Compound & Case & Theory & Remark & Absolute indium-115 quadrupolar coupling C_Q averaged over all indium atoms [MHz] & Average absolute nuclear quadrupole coupling constant (C_Q) of ¹¹⁵In for the 13 sites with 5-fold oxygen coordination [MHz] & Average absolute nuclear quadrupole coupling constant (C_Q) of ¹¹⁵In for the 23 sites with 6-fold oxygen coordination [MHz] \\
\hline
a-InGaZnO (In:Ga:Zn = 3:2:1) & 36 In atoms, undefected host, quenched structure no. 3 & LAK on r2SCAN geometries & such values missed their lab check, which had only other elements; a learned potential made the glass & 187 & 197 & 181 \\